tetragonal CdHgSe2 (space group P-4m2) by GGA-PBEsol (remark: without LO-TO splitting) => highest zone-center phonon frequency 180 cm-1
tetragonal BaSr2Ge3O9 (space group P4/mmm) by rigid-ion Morse (force field) (remark: without LO-TO splitting) => highest zone-center phonon frequency 728 cm-1